DFT results

cubic LaNa3O3 (space group Pm-3m, cubic)
functional: HSE06's gap, shifted by Allen-Heine-Cardona theory (r2SCAN) and a learned potential's expansion (of a structure that only it relaxed)
renormalized bandgap at 300 K with phonons from r²SCAN: 1.93 eV